Calculated properties

1. Sr2HfZrO6 [No. 87]: MACE-MPA-0+D3(BJ) (machine-learned potential) (remark: without LO-TO splitting) highest zone-center phonon frequency 793 cm-1
2. rutile VO2 [P42/mnm], (100) surface, 6.9 Å film: r²SCAN density of states within about 0.2 eV of the Fermi level 0.369 states/eV per atom, spin polarisation near the Fermi level 100 %, largest spin moment on one atom 1.248 μB
3. LaYAl2O6 [Imm2], neutral Y vacancy, 40-atom cell: GGA-PBEsol net spin moment of the cell 2.939 μB, largest spin moment on one atom 0.251 μB
4. Li2HCl [No. 166], (11-20) face, 11.6 Å film: GGA-PBEsol electron affinity 1.77 eV
5. BaSrZr2O6 [No. 123]: GGA-PBE density 5.642 g/cm³, mean distance to the nearest neighbour 2.272 Å, mean distance from Ba to its 12 nearest neighbours 2.980 Å, mean distance from Sr to its 12 nearest neighbours 2.959 Å
6. chalcopyrite MgSnP2, V_Mg^{0} center, 32-atom cell: r²SCAN mean outward shift of the defect site's first shell of neighbours -0.091 Å, largest shift of a host atom 0.104 Å
7. niobium arsenide [No. 109], (110) face, 8.5 Å film: r²SCAN electron affinity 3.99 eV
8. Co2IrAl3 [P-3m1]: SCAN (remark: doubtful: it includes the strain energy of another functional's geometry) formation energy -0.87 eV/atom
9. Hf2SSe2Te [No. 156], As_Te center, 1 in 4: PET-MAD-S 1.6 (machine-learned potential) (remark: doubtful: it includes the strain energy of another functional's geometry) substitution energy 1.08 eV
10. CdGeCl6, 2D sheet: optB88-vdW mean electron effective mass 4.45 m_e
11. Ga2AlP2Sb [P3m1], (11-20) surface, 4.1 Å film: GGA-PBE mean distance to the nearest neighbour 2.369 Å, distance between the film's outermost nuclei 3.105 Å, shortest distance between two atoms 2.305 Å
12. K3Na [No. 225]: GGA-PBE density 0.929 g/cm³, mean distance to the nearest neighbour 4.335 Å, lattice constant a 10.01 Å, mean distance from Na to its 8 nearest neighbours 4.335 Å, mean distance from K to its 8 nearest neighbours 4.335 Å
13. In4P2AsSb [No. 25]: r2SCAN+D3(BJ)-ATM formation energy -0.29 eV/atom
14. Ga7HgAs8 [No. 115], far pair: GGA-PBE (remark: doubtful) interaction energy of the pair (negative for attraction) 0.157 eV
15. Ga5AlPAs5 [No. 6], Ge_Ga center (site 1 of 5), 1 in 10: GGA-PBE (remark: doubtful) substitution energy 1.16 eV
16. TiTaNbC3 [No. 44], (010) face, 4.4 Å film: GGA-PBE work function 3.45 eV